Simulation summary

crystal	symmetry	theory	remark	ΔH$_{mix}$ relative to In$_5$GaP$_6$ (Pm) and In$_5$GaAs$_6$ (Pm) [meV/atom]
monoclinic GaIn$_5$As$_3$P$_3$	Pm, No. 6	WC	doubtful: it includes the strain energy of another functional's geometry	5.692